Calculated properties

formula; case; functional; remark; result
otherwise H-covered Si(110); band of the umbrella of SiH3 bonded to Si (one mode per cell) at the reacting site after the step SiH3Cl(g) → SiH3* + Cl* (at two bonded surface atoms (bare Si and bare Si)), 1.3 nm² cell; r²SCAN+rVV10; the product may have lower forms; "harmonic vibrational wavenumber ν̃ 864 cm-1; harmonic frequency with H replaced by D 640 cm-1"
amorphous SiO₂ with 4.1 OH/nm²; band of the symmetric C-H stretch of CH2 bonded to C and N (one mode per cell) at the reacting site after the step O-H* + O-Hf(NEtMe)3* → (O)2Hf(NEtMe)2* + HNEtMe (earlier: Hf(NEtMe)4 binds at O-H and loses NEtMe as HNEtMe), computational cell 1.5 nm² in area; r²SCAN+rVV10; "such values missed their lab check in r2SCAN+rVV10; one small patch, and a learned potential made the glass; the product may have lower forms"; "harmonic vibrational wavenumber ν̃ 2966 cm-1; Morse-estimated fundamental ν01 2834 cm-1; harmonic frequency with H replaced by D 2159 cm-1"